{"formula": "H–Sc pair (neutral atoms, isolated)", "case": "spin-polarized (unrestricted), lowest state found", "xc": "scalar-relativistic r²SCAN", "expectation value of S² (1.2 Å apart)": 0.00, "expectation value of S² (1.3 Å apart)": 0.00, "expectation value of S² (1.4 Å apart)": 2.00}
{"formula": "Ni–Br pair (neutral atoms, isolated)", "case": "spin-polarized (unrestricted), lowest state found", "xc": "scalar-relativistic r²SCAN", "expectation value of S² (0.6 Å apart)": 0.75, "expectation value of S² (0.7 Å apart)": 0.76, "expectation value of S² (0.8 Å apart)": 0.76, "expectation value of S² (0.9 Å apart)": 0.75, "expectation value of S² (1 Å apart)": 0.76, "expectation value of S² (1.1 Å apart)": 0.75}
{"formula": "an isolated pair of neutral C and Lu atoms", "case": "lowest electronic state found, spin-unrestricted", "xc": "scalar-relativistic r²SCAN", "expectation value of S² (0.2 Å apart)": 3.75, "expectation value of S² (0.25 Å apart)": 1.76, "expectation value of S² (0.3 Å apart)": 0.75, "expectation value of S² (0.35 Å apart)": 0.75, "expectation value of S² (0.4 Å apart)": 0.75, "expectation value of S² (0.45 Å apart)": 0.75}
{"formula": "Al–Xe pair (neutral atoms, isolated)", "case": "spin-polarized (unrestricted), lowest state found", "xc": "scalar-relativistic r²SCAN", "expectation value of S² (0.25 Å apart)": 0.75, "expectation value of S² (0.3 Å apart)": 0.75, "expectation value of S² (0.35 Å apart)": 0.75, "expectation value of S² (0.4 Å apart)": 0.76, "expectation value of S² (0.45 Å apart)": 8.76, "expectation value of S² (0.5 Å apart)": 3.78}
{"formula": "P–Kr pair (neutral atoms, isolated)", "case": "spin-polarized (unrestricted), lowest state found", "xc": "scalar-relativistic r²SCAN", "expectation value of S² (3 Å apart)": 3.75, "expectation value of S² (3.25 Å apart)": 3.75, "expectation value of S² (3.5 Å apart)": 3.75}
{"formula": "an isolated pair of neutral Si and I atoms", "case": "lowest electronic state found, spin-unrestricted", "xc": "scalar-relativistic r²SCAN", "expectation value of S² (0.6 Å apart)": 0.75, "expectation value of S² (0.7 Å apart)": 0.77, "expectation value of S² (0.8 Å apart)": 0.79, "expectation value of S² (0.9 Å apart)": 0.80, "expectation value of S² (1 Å apart)": 0.78, "expectation value of S² (1.1 Å apart)": 0.77}
{"formula": "Al–As pair (neutral atoms, isolated)", "case": "spin-polarized (unrestricted), lowest state found", "xc": "scalar-relativistic r²SCAN", "expectation value of S² (0.5 Å apart)": 0.00, "expectation value of S² (0.6 Å apart)": 0.00, "expectation value of S² (0.7 Å apart)": 0.00, "expectation value of S² (0.8 Å apart)": 0.00, "expectation value of S² (0.9 Å apart)": 0.00, "expectation value of S² (1 Å apart)": 0.00}
{"formula": "Se–W pair (neutral atoms, isolated)", "case": "spin-polarized (unrestricted), lowest state found", "xc": "scalar-relativistic r²SCAN", "expectation value of S² (0.8 Å apart)": 0.00, "expectation value of S² (0.9 Å apart)": 0.00, "expectation value of S² (1 Å apart)": 0.00, "expectation value of S² (1.1 Å apart)": 0.00, "expectation value of S² (1.2 Å apart)": 2.01, "expectation value of S² (1.3 Å apart)": 1.01}
{"formula": "an isolated pair of neutral F atoms", "case": "lowest electronic state found, spin-unrestricted", "xc": "scalar-relativistic r²SCAN", "expectation value of S² (1.3 Å apart)": 0.00}
{"formula": "Al–Os pair (neutral atoms, isolated)", "case": "spin-polarized (unrestricted), lowest state found", "xc": "scalar-relativistic r²SCAN", "expectation value of S² (0.6 Å apart)": 0.76, "expectation value of S² (0.7 Å apart)": 0.93, "expectation value of S² (0.8 Å apart)": 0.81, "expectation value of S² (0.9 Å apart)": 0.77, "expectation value of S² (1 Å apart)": 0.76, "expectation value of S² (1.1 Å apart)": 0.76}
{"formula": "Se–Kr pair (neutral atoms, isolated)", "case": "spin-polarized (unrestricted), lowest state found", "xc": "scalar-relativistic r²SCAN", "expectation value of S² (0.3 Å apart)": 2.00, "expectation value of S² (0.35 Å apart)": 2.00, "expectation value of S² (0.4 Å apart)": 2.01, "expectation value of S² (0.45 Å apart)": 2.01, "expectation value of S² (0.5 Å apart)": 2.01, "expectation value of S² (0.6 Å apart)": 6.01}
{"formula": "Al–Kr pair (neutral atoms, isolated)", "case": "spin-polarized (unrestricted), lowest state found", "xc": "scalar-relativistic r²SCAN", "expectation value of S² (1.1 Å apart)": 0.78, "expectation value of S² (1.2 Å apart)": 0.78, "expectation value of S² (1.3 Å apart)": 0.77, "expectation value of S² (1.4 Å apart)": 0.77, "expectation value of S² (1.5 Å apart)": 0.77, "expectation value of S² (1.6 Å apart)": 0.77}